B2 cobalt monosilicide was studied in LDA, where its volume equals 10.2 Å³/atom. Within r²SCAN, BaSrMnSnO6 [#156] is found to have a max. atomic spin moment ms of 2.856 Bohr magnetons.